DFT results

| formula | space group | system | method | remark | result |
|---|---|---|---|---|---|
| (11-20) Pd2LaBaSb2 surface | P-3m1, #164 | 6.8 Å film | MACE-MPA-0 (machine-learned potential) | - | surface energy γ 0.84 J/m^2 |
| Al2Ru3B2 | Cmmm, #65 | Ga dopant on an Al site, 1 in 10 | r2SCAN meta-GGA | - | a 3.029 Å; b lattice parameter 17.63 Å; lattice parameter c 2.922 Å; avg. dopant–NN distance (14 neighbors) 2.730 Å; change in average atomic volume 0.148 % |
| Y2Cu3GaGe4 | P-4m2 | neutral Y-on-Ge antisite (site 2 of 3), 30-atom cell, from the pure elements | MACE-MPA-0 (machine-learned potential) | - | E_form 1.06 eV |
| (110) Ir5Cr surface | P4/mmm, #123 | 7.6 Å film | EV93 | doubtful | WF 4.65 eV |
| CuSbSe | P213 | Sn substituting for Sb, 1 in 8 | PET-OMat-S (machine-learned potential) | - | substitution energy -0.38 eV |
| Zr6CO | R32, #155 | neutral N interstitial, 32-atom cell | SOGGA | - | mean density of states in a window of roughly ±0.4 eV centred on E_F 0.818 states/eV per atom |
| La2MgGeO6 | R-3, #148 | Fe dopant on a Mg site, 1 in 4 | DFT (PBEsol) | - | theoretical gap between the highest occupied and lowest unoccupied levels 0.238 eV |
| (110) Ta2Ba2O7 surface | C2/m, #12 | 6.2 Å film | HSE06 hybrid DFT | - | theoretical lowest direct bandgap 5.247 eV |
| SnHfS2Se2 | P2/m, #10 | - | rev-vdW-DF2 | - | mean density of states in a window of roughly ±0.4 eV centred on E_F 0.256 states/eV per atom |
| (100) In3AsS2 surface | Immm, #71 | 7.9 Å film | DFT-LDA | - | mean density of states in a window of roughly ±0.2 eV centred on E_F 0.200 states/eV per atom |
| MnBi2PdO6 | R3, #146 | Cr dopant on a Mn site, 1 in 4 | vdW-DF | not the ground state; doubtful: the moment doesn't fit the electron count, so bands are partly filled on this k-mesh | theoretical gap between the highest occupied and lowest unoccupied levels 0.000 eV |
| half-Heusler PtTiGe | F-43m, #216 | Ir dopant on a Ge site, 1 in 8 | MACE-MPA-0+D3(BJ) (machine-learned potential) | - | substitution energy 2.57 eV |
| Li2KRbSe2 | P4mm, #99 | - | HSE06 hybrid DFT | - | theoretical largest eigenvalue gap in the neighborhood of the Fermi level 3.402 eV; theoretical gap between the highest occupied and lowest unoccupied levels 3.402 eV |
| (110) Hf3SiC surface | Cmcm, #63 | 6.5 Å film | DFT (PBEsol) | - | surface energy γ 2.67 J/m^2 |
| SrTiIr | P4/nmm | (100) surface, 10.7 Å film | r2SCAN meta-GGA | - | average nearest-neighbour interatomic distance 2.716 Å; film thickness (nucleus to nucleus) 8.475 Å; minimum atomic pair distance r_min 2.388 Å |
| Sn2Nb | I4/mcm, #140 | - | DFT (PBEsol) | - | mean density of states in a window of roughly ±0.2 eV centred on E_F 0.623 states/eV per atom |
| (11-20) Al4InAs4Sb surface | R3m, #160 | 6.2 Å film | DFT (PBEsol) | - | surface energy γ 0.71 J/m^2 |
| (100) Ag4ScY surface | Cmmm, #65 | 7.6 Å film | HISS | doubtful: it includes the strain energy of another functional's geometry | surface energy γ 1.12 J/m^2 |
| rubidium nickel tribromide (RbNiBr3) | P63/mmc, #194 | neutral F interstitial, 30-atom cell | DFT (PBEsol) | not the ground state | net μ_spin per cell 11 μB; largest local magnetic moment (spin contribution) 1.326 μB |
| Fe2Pd8Ag | C2/m | (100) surface, 6.6 Å film | HSE06 hybrid DFT | - | WF 4.30 eV |
| rock-salt scandium monoselenide | Fm-3m, #225 | - | MS-B86bl | - | mean density of states in a window of roughly ±0.4 eV centred on E_F 0.598 states/eV per atom |
| (110) W3V2Ta surface | P4/mmm, #123 | 8.8 Å film | r2SCAN meta-GGA | - | WF 4.84 eV |
| AISe (AgInSe2) | R-3m, #166 | Co dopant on an Ag site, 1 in 7 | PET-OMat-S (machine-learned potential) | - | substitution energy 0.74 eV |
| (100) Ni2FeNb surface | I4/mmm, #139 | 3.6 Å film | DFT (PBEsol) | - | net spin moment 0.39 μB/atom |